First-principles data

According to HSE06, the Cu_{Ti} defect in PZT 50/50 (Pb₂ZrTiO₆) (R3m, no. 160) (remark: less sure for a partly filled d or f shell; the host's gap is unsure; this method missed its lab check) has a transition level above valence band (-1/-2) of 0.80 eV, a transition level below conduction band (-1/-2) of 3.13 eV, a transition level above valence band (-2/-3) of 2.59 eV and a transition level below conduction band (-2/-3) of 1.34 eV.
According to RPBE//r2SCAN+rVV10, the etch step CCl4(g) → CCl3 (near the surface, with no covalent bond to it) + Cl (on 2 Hf), where the CCl3 is held as a cation (CCl4 breaking its C-Cl bond) on clean (001) facet of m-HfO₂ (1.06 nm² surface cell) (remark: not checked against measurements; the surface is metastable, as it has a lower form) has an adsorption energy before reaction (negative if bound) of 0.38 eV.
According to r2SCAN with semicore states, an O atom (bonded to 3 In and 1 Zn at 2.09 to 2.15 Å) in a-InGaZnO (In:Ga:Zn = 2:2:1) (undefected host, quenched structure no. 2) (remark: such values missed their lab check; a learned potential made the glass) has a quadrupole coupling C_Q of ¹⁷O of -1.89 MHz.
According to r2SCAN+rVV10, the etch step *ZrBr + HBr(g) → *ZrBr-Br + H (on 1 O) (HBr splitting its H-Br bond; once the site has reacted with 1 HBr) on clean (1̄11) facet of m-ZrO₂ (1.33 nm² surface cell) (remark: not checked against measurements; a barrierless path may exist; a higher saddle may lie on the way; the saddle covers only a later part of the step) has an activation barrier (from an intermediate) of 0.32 eV and a transition-state energy (relative to the separated reactants) of -0.43 eV.